Calculated properties

r2SCAN gives Sr3Al2Ge4 in #12 an elastic modulus c46 of -3.0 GPa. r2SCAN gives Ni13In9 in C2/m an elastic modulus c44 of 60.0 GPa, an elastic modulus c55 of 37.7 GPa, an elastic modulus c66 of 43.8 GPa, an elastic modulus c15 of 3.9 GPa, an elastic modulus c25 of 6.5 GPa and an elastic modulus c35 of -5.7 GPa. r²SCAN+rVV10 gives CaBi3S6 in #11 an elastic modulus c11 of 79.9 GPa, an elastic modulus c12 of 29.5 GPa, an elastic modulus c13 of 34.2 GPa, an elastic modulus c22 of 94.3 GPa, an elastic modulus c23 of 25.1 GPa and an elastic modulus c33 of 59.9 GPa. r²SCAN+rVV10 predicts that RbSb2F7 in #14 has an elastic modulus c46 of 2.2 GPa. r2SCAN predicts that Rh10As4P in R-3m has an elastic modulus c11 of 315 GPa, an elastic modulus c12 of 154 GPa, an elastic modulus c13 of 179 GPa, an elastic modulus c33 of 291 GPa, an elastic modulus c44 of 111 GPa and an elastic modulus c14 of 37.9 GPa. r²SCAN+rVV10 predicts that CaSnAs in #129 has an elastic modulus c11 of 83.9 GPa, an elastic modulus c12 of 53.5 GPa, an elastic modulus c13 of 14.8 GPa, an elastic modulus c33 of 107 GPa, an elastic modulus c44 of 22.7 GPa and an elastic modulus c66 of 49.8 GPa. r2SCAN gives Hf2Co2Cu in #71 an elastic modulus c11 of 224 GPa, an elastic modulus c12 of 130 GPa, an elastic modulus c13 of 125 GPa, an elastic modulus c22 of 246 GPa, an elastic modulus c23 of 111 GPa and an elastic modulus c33 of 258 GPa. r2SCAN gives ordered ScGa0.2Al0.8 in #123 an elastic modulus c11 of 99.1 GPa, an elastic modulus c12 of 72.6 GPa, an elastic modulus c13 of 73.2 GPa, an elastic modulus c33 of 97.5 GPa, an elastic modulus c44 of 94.3 GPa and an elastic modulus c66 of 94.5 GPa. r2SCAN predicts that Rh2SnAs in #11 has an elastic modulus c46 of 10.3 GPa. r2SCAN gives TiAl in Cmcm an elastic modulus c44 of 37.4 GPa, an elastic modulus c55 of 134 GPa and an elastic modulus c66 of 42.1 GPa. r²SCAN+rVV10 predicts that C20H24CuN2O4 in #2 has an elastic modulus c24 of 4.6 GPa, an elastic modulus c25 of 1.5 GPa, an elastic modulus c26 of 10.6 GPa, an elastic modulus c34 of 6.7 GPa, an elastic modulus c35 of -10.3 GPa and an elastic modulus c36 of -8.1 GPa. r2SCAN gives W2IrPt in #47 an elastic modulus c44 of 219 GPa, an elastic modulus c55 of 92.9 GPa and an elastic modulus c66 of 226 GPa. r2SCAN predicts that Ca3Pt2Au in Cmmm has an elastic modulus c44 of 34.4 GPa, an elastic modulus c55 of 33.4 GPa and an elastic modulus c66 of 25.7 GPa. r²SCAN+rVV10 predicts that Ti4NbTe8 in C2/m has an elastic modulus c11 of 71.6 GPa, an elastic modulus c12 of 41.0 GPa, an elastic modulus c13 of 36.0 GPa, an elastic modulus c22 of 95.7 GPa, an elastic modulus c23 of 25.0 GPa and an elastic modulus c33 of 95.1 GPa. r2SCAN predicts that Sc4CTe2S in P2/m has an elastic modulus c44 of 67.6 GPa, an elastic modulus c55 of 57.4 GPa, an elastic modulus c66 of 67.9 GPa, an elastic modulus c15 of -4.1 GPa, an elastic modulus c25 of 11.9 GPa and an elastic modulus c35 of -1.8 GPa. r²SCAN+rVV10 gives C8H6Cl2HgN4 in #13 an elastic modulus c11 of 50.9 GPa, an elastic modulus c12 of 11.5 GPa, an elastic modulus c13 of 13.8 GPa, an elastic modulus c22 of 30.4 GPa, an elastic modulus c23 of 12.3 GPa and an elastic modulus c33 of 28.6 GPa. r2SCAN gives Ba4Au3Ga in #25 an elastic modulus c11 of 41.2 GPa, an elastic modulus c12 of 28.0 GPa, an elastic modulus c13 of 22.1 GPa, an elastic modulus c22 of 51.4 GPa, an elastic modulus c23 of 21.2 GPa and an elastic modulus c33 of 38.1 GPa. r2SCAN predicts that Zr2MoPd in #123 has an elastic modulus c11 of 246 GPa, an elastic modulus c12 of 116 GPa, an elastic modulus c13 of 101 GPa, an elastic modulus c33 of 230 GPa, an elastic modulus c44 of 34.6 GPa and an elastic modulus c66 of 36.6 GPa. r²SCAN+rVV10 predicts that ordered W0.5Mo0.5Se2 in #187 has an elastic modulus c11 of 194 GPa, an elastic modulus c12 of 44.3 GPa, an elastic modulus c13 of 11.2 GPa, an elastic modulus c33 of 48.1 GPa and an elastic modulus c44 of 15.8 GPa. r2SCAN predicts that SrAu2Ga5 in C2/m has an elastic modulus c44 of 24.2 GPa, an elastic modulus c55 of 34.9 GPa, an elastic modulus c66 of 33.3 GPa, an elastic modulus c15 of 2.7 GPa, an elastic modulus c25 of -8.6 GPa and an elastic modulus c35 of -5.0 GPa. r2SCAN gives MgGeF6 in #148 an elastic modulus c15 of -6.6 GPa. r2SCAN predicts that Ag3CuF8 in #166 has an elastic modulus c11 of 131 GPa, an elastic modulus c12 of 82.2 GPa, an elastic modulus c13 of 69.8 GPa, an elastic modulus c33 of 189 GPa, an elastic modulus c44 of 19.8 GPa and an elastic modulus c14 of 6.9 GPa. r2SCAN predicts that La2PdInO6 in #14 has an elastic modulus c11 of 217 GPa, an elastic modulus c12 of 133 GPa, an elastic modulus c13 of 119 GPa, an elastic modulus c22 of 210 GPa, an elastic modulus c23 of 115 GPa and an elastic modulus c33 of 239 GPa. r²SCAN+U gives BaSr2CrF8 in #2 an elastic modulus c24 of -10.6 GPa, an elastic modulus c25 of 0.3 GPa, an elastic modulus c26 of 0.7 GPa, an elastic modulus c34 of -2.2 GPa, an elastic modulus c35 of 1.0 GPa and an elastic modulus c36 of 0.6 GPa. r2SCAN predicts that Sc2GaF9 in #164 has an elastic modulus c11 of 170 GPa, an elastic modulus c12 of 58.6 GPa, an elastic modulus c13 of 91.4 GPa, an elastic modulus c33 of 138 GPa, an elastic modulus c44 of 88.9 GPa and an elastic modulus c14 of -46.5 GPa. r²SCAN+U gives SrCaV(PO4)2 in #2 an elastic modulus c45 of 1.0 GPa, an elastic modulus c46 of -2.1 GPa and an elastic modulus c56 of 5.7 GPa. r2SCAN predicts that BaAg(SeO4)2 in #2 has an elastic modulus c24 of 3.7 GPa, an elastic modulus c25 of -3.3 GPa, an elastic modulus c26 of 0.7 GPa, an elastic modulus c34 of -12.0 GPa, an elastic modulus c35 of -2.4 GPa and an elastic modulus c36 of 0.9 GPa. r2SCAN gives Zr6CO2N3 in #12 an elastic modulus c44 of 162 GPa, an elastic modulus c55 of 156 GPa, an elastic modulus c66 of 118 GPa, an elastic modulus c15 of -40.6 GPa, an elastic modulus c25 of 38.9 GPa and an elastic modulus c35 of 0.8 GPa. r2SCAN gives La2Zn4AlGe3 in #115 an elastic modulus c11 of 115 GPa, an elastic modulus c12 of 52.0 GPa, an elastic modulus c13 of 64.3 GPa, an elastic modulus c33 of 124 GPa, an elastic modulus c44 of 52.6 GPa and an elastic modulus c66 of 43.3 GPa. r2SCAN predicts that Ba6RhPt2 in #58 has an elastic modulus c44 of 10.2 GPa, an elastic modulus c55 of 8.4 GPa and an elastic modulus c66 of 6.7 GPa. r²SCAN+U gives Ca3Mn2W2O12 in #1 an elastic modulus c11 of 227 GPa, an elastic modulus c12 of 94.4 GPa, an elastic modulus c13 of 91.6 GPa, an elastic modulus c22 of 236 GPa, an elastic modulus c23 of 93.8 GPa and an elastic modulus c33 of 299 GPa. r²SCAN+rVV10 gives SrCaN in C2/m an elastic modulus c44 of 30.0 GPa, an elastic modulus c55 of 8.3 GPa, an elastic modulus c66 of 4.9 GPa, an elastic modulus c15 of 8.6 GPa, an elastic modulus c25 of -3.5 GPa and an elastic modulus c35 of -16.7 GPa.